First-principles data

TASK gives a dangling bond on an O atom bonded to three Hf, near the interface between amorphous HfO2 and 1L MoS2 (2.0 Å from interface 1 on the amorphous HfO2 side) (remark: one site in one model; shallow levels aren't counted; the carrier is trapped on other atoms nearby) a most stable charge state for EF at the valence band maximum of monolayer MoS2 of 0.00 e and an equilibrium charge state (EF at the 1L-MoS2 CBM) of -1 e.
HSE06+D3(BJ) gives interstitial H near the interface of h-BN on monolayer MoS2 (0.5 Å into the h-BN from interface 1, bonded to 1 N at charge +1, bonded to 1 S at charge -1) (remark: one site in one model; shallow levels aren't counted; includes a wider rearrangement of the stack) a most stable charge state for EF at the valence band maximum of monolayer MoS2 of 1 e and an equilibrium charge state (EF at the 1L-MoS2 CBM) of -1 e.